DFT results

scalar-relativistic r²SCAN predicts that an isolated pair of neutral Ar and Pb atoms (lowest electronic state found, relative to the separate atoms) (remark: not checked against measurements) has a pair potential V(r) at r = 0.3 Å of 8550.8 eV, a pair potential V(r) at r = 0.35 Å of 5775.1 eV, a pair potential V(r) at r = 0.4 Å of 4012.0 eV, a pair potential V(r) at r = 0.45 Å of 2857.0 eV, a pair potential V(r) at r = 0.5 Å of 2089.3 eV and a pair potential V(r) at r = 0.6 Å of 1197.3 eV.